DFT results

DFT (LDA) run on In2SSeTe [Cm], free-standing 2D crystal, 3L finished: DOS near EF (about ±0.2 eV) = 0.173 states/eV per atom
DFT (PBEsol) run on Ni4YCaSi4 [Cmmm], Pd on the Ni site (Pd_Ni), 1 of 12 replaced finished: ΔE_sub = -0.18 eV
DFT (PBEsol) run on MgYAu2 [P63/mmc], (10-10) surface, 8.0 Å film (remark: doubtful) finished: DOS near EF (about ±0.2 eV) = 0.676 states/eV per atom
hybrid DFT (HSE06) run on Sc2S3 [Fddd], I on the S site (I_S) (site 2 of 2), 1 of 24 replaced finished: theoretical largest eigenvalue gap in the neighborhood of the Fermi level = 1.950 eV, theoretical occupied-unoccupied gap = 0.000 eV; vs measured: undoped Sc2S3 (Fddd): band gap 2.8 eV